Calculated properties

Compound; Case; Method; Remark; ¹¹⁵In NMR quadrupolar coupling parameter C_Q [MHz]; Quadrupolar asymmetry parameter ηQ
In-Ga-O in the amorphous phase (In:Ga at. ratio 3:1); "In atom (bonded to 7 O; to 6 O without the defect; 3.78 Å from the defect) at interstitial H (charge -1; as a hydroxyl; nearest metals Ga at 2.4 Å, In at 2.4 Å, In at 2.5 Å, In at 2.7 Å and In at 3.5 Å)"; r2SCAN; "such values missed their lab check, which had only other elements; a learned potential made the glass; metals trap two of the electrons, and in HSE06 such forms are almost never as stable as charge +1; includes a lasting rearrangement of the glass"; 193; 0.17
amorphous In-Zn oxide (In:Zn = 2:1); In atom (bonded to 6 O at 2.12 to 2.23 Å), defect-free, quenched sample 6; r2SCAN; "such values missed their lab check, which had only other elements; a learned potential made the glass"; -111; 0.50